r2SCAN run on monoclinic TiAl6 (space group C2/m, No. 12), neutral Al vacancy (V_Al) (next to 10 Al and 2 Ti), 56-atom supercell finished: near-Fermi-level density of states (DOS, window half-width ≈ 0.4 eV) = 0.594 states/eV per atom
r2SCAN run on Ti2ZrMoTe8, neutral Ti vacancy (V_Ti) in a sheet, 24-atom supercell (remark: not the ground state) finished: near-Fermi-level density of states (DOS, window half-width ≈ 0.4 eV) = 0.454 states/eV per atom, spin polarization ratio near the Fermi energy = 25.36 %, largest single-site spin moment (m_max) = 1.520 μ_B